DFT results

According to GGA-PBE, hexagonal Ni₃Sn(0001) surface (8.4 Å thick film) has a vacuum work function of 4.6 eV.